Calculated properties

compound; symmetry; case; functional; remark; result
α-quartz SiO2; P3221; Re on Si's site, charge -1, spin 2, about C2 symmetry, nucleus: O with 1 Si at 1.57 Å and 1 Re at 1.95 Å, 1.95 Å from the atom with the most spin, mean of 2 alike; HSE06; the ground state is unsure; "principal ¹⁷O hyperfine value (smallest in size) 0.28 MHz; principal ¹⁷O hyperfine value (middle in size) -5.14 MHz; principal ¹⁷O hyperfine value (largest in size) -8.60 MHz; core-polarization part of the isotropic ¹⁷O hyperfine coupling 3.14 MHz"
cubic silicon (Si); #227; interstitial copper atom at the Frank partial dislocation bounding an extrinsic stacking fault, Burgers vector 1/3⟨111⟩, line along ⟨110⟩, fault plane (111), core structure: 5/7 ring, with every atom fourfold, one defect per 15.4 Å of line; r2SCAN; this method missed its lab check; "binding energy to the dislocation (positive if they attract, charge +1) 0.60 eV; binding energy to the dislocation (positive if they attract, charge 0) 0.86 eV"
rutile tin dioxide; -; zinc incorporated on the tin sublattice (ZnSn); HSE06; this charge state isn't settled; "distance from the Zn atom to its nearest neighbour, O (charge +2) 1.87 Å; displacement of the Zn atom from the lattice site (charge +2) 0.83 Å"
the reaction RuO(tmm)* → Ru(tmm)* + O* on Ru(10-15); -; tmm: trimethylenemethane; harmonic transition-state theory on rev-vdW-DF2; this method missed its lab check on barriers; "log10 of the forward rate constant in s⁻¹ (200 °C) 4.9; log10 of the forward rate constant in s⁻¹ (300 °C) 6.3; log10 of the forward rate constant in s⁻¹ (400 °C) 7.3; log10 of the backward rate constant in s⁻¹ (300 °C, per site at unit coverages) 5.3"